PBE predicts that Na$_2$P$_2$Te$_3$S$_3$ (space group Cm) has a formation energy of -0.34 eV per atom.
PET-OMat-S (machine-learned potential) predicts that Sc2B2SbP3 (space group Fmm2) has a formation energy of -0.19 eV per atom.
Experiment gives BN (P63mc) a formation enthalpy of -262 kJ/mol (w-BN (wurtzitic), 298 K, derived from measured w-BN to h-BN transformation enthalpy, differential scanning calorimetry). MS2 gives w-BN (space group P63mc) a formation energy of -1.28 eV per atom.
rev-vdW-DF2 gives Zn$_8$S$_7$Se (space group Fmm2) a formation energy of -0.52 eV per atom.
PET-OMat-S (machine-learned potential) gives CoAgAl (space group P3m1) a formation energy of 0.06 eV per atom.
PET-OMAD-S (machine-learned potential) predicts that MgZnSSe (space group R3m) has a formation energy of -1.04 eV per atom.
LDA gives Pb2SnTiO6 (space group P4/mmm) (remark: doubtful: it includes the strain energy of another functional's geometry) a formation energy of -2.17 eV per atom.
r2SCAN predicts that Y2Al3BN6 (space group P3m1) (remark: doubtful: it includes the strain energy of another functional's geometry) has a formation energy of -1.16 eV per atom.
LAK gives RuPtGeSi (space group Pmn2$_1$) (remark: doubtful: it includes the strain energy of another functional's geometry) a formation energy of -0.52 eV per atom.
PET-OMat-S (machine-learned potential) gives Ge2In2Te5 (space group P-3m1) (remark: doubtful: it includes the strain energy of another functional's geometry) a formation energy of -0.18 eV per atom.
PBE gives NaSbTe$_2$ (space group R-3m) (remark: doubtful: it includes the strain energy of another functional's geometry) a formation energy of -0.44 eV per atom.
r2SCAN predicts that SrBi2 (space group Cmcm) has a formation energy of -0.70 eV per atom.
rev-vdW-DF2 gives GeSnO$_2$ (space group P2$_1$/m) a formation energy of -1.34 eV per atom.
PBE predicts that Zr$_3$Cr$_3$Si$_5$Sn (space group Immm) has a formation energy of -0.49 eV per atom.
MACE-MPA-0 (machine-learned potential) predicts that Co2Cu3Al3 (space group P-6m2) has a formation energy of -0.17 eV per atom.
Experiment gives HfO2 (phase not stated) a formation enthalpy of -266 kcal/mol (298 K). LDA predicts that cubic HfO$_2$ (space group Fm-3m) has a formation energy of -3.85 eV per atom.